With r2SCAN meta-GGA, we obtain for PbSnO3 (space group R-3c) (at 6 GPa) a mass density of 9.512 g/cc, a mean nearest-neighbor separation of 2.138 angstrom and a min. NN distance for Pb of 2.524 angstrom. In experiments on PbSnO3 (phase not stated) at ambient pressure, the density is 8.1 g/cm³.

With HSEsol, we obtain for monoclinic ferrocene (C10H10Fe) (at 3 GPa) a calculated Eg of 4.89 eV.

With BEEF-vdW, we obtain for MgVI4 (space group P2/m, no. 10) a calculated Eg of 1.27 eV.

With HSE06 hybrid DFT, we obtain for Y2Mn2Ga2B (space group C2/m, no. 12) (-1% biaxial strain in the (100) plane) a calculated Eg of 0.00 eV.

Calculations on Cd6S2Se3Te (space group Pm, no. 6) (-1.6% uniaxial strain along [001]) with PBEsol+D3 yield a calculated Eg of 0.45 eV.

With vdW-DF3-opt2, we obtain for AsS2 (space group P6_3/mmc, no. 194) a formation enthalpy of 0.14 eV per atom.

Calculations on LaFe (space group Cmcm, no. 63) with r2SCAN meta-GGA yield a formation enthalpy of 0.25 eV per atom.

Calculations on KSrP (space group P4/nmm, no. 129) with r2SCAN meta-GGA yield a directionally averaged hole effective mass (harmonic mean) of 0.982 m0 and a median of the energy distribution of optical transitions of 3.962 eV.